Computed values

1. ordered In₀.₈Al₀.₂N (R3̄m): PBE density ρ 7.625 g cm⁻³, mean nearest-neighbour (NN) spacing 2.277 Å, length of lattice vector a 3.240 Å, cell parameter along the c axis 39.98 Å, mean bond length between the In site and its 6 nearest neighbours 2.332 Å
2. Co6 Ge3 Si3 Zr1 (P6̄m2): PBEsol D(E) averaged from about 0.4 eV below to about 0.4 eV above EF 0.679 states/eV per atom
3. RuIr (P-6m2), on the lattice of LiIr: PBE (remark: doubtful) D(E) averaged from about 0.2 eV below to about 0.2 eV above EF 0.945 states/eV per atom
4. wurtzite MgSe, +1.8% [0001]/[112̄0] shear strain: LDA electron effective mass m* 0.18 m0
5. Ge2 Sb2 Te5 (P1): PBEsol mean atomic volume 30.0 Å³ per atom
6. MgZn3Se4 (Cm): PBEsol density ρ 4.777 g cm⁻³, mean nearest-neighbour (NN) spacing 2.454 Å, length of lattice vector a 14.96 Å, b-axis length 4.029 Å, cell parameter along the c axis 6.991 Å, β angle of the conventional unit cell 117.8 °
7. ordered CdSnS₀.₅Se₁.₅ (R3m): HSE06 theoretical band-gap energy 0.38 eV
8. Ge1 O5 W1 (I4mm), pressure: 2 GPa: PBE (remark: doubtful) electron effective mass m* 1.12 m0